DFT (LDA) predicts that Sn₃SeS₅ (R3) has a mean electron effective mass of 0.39 m_e.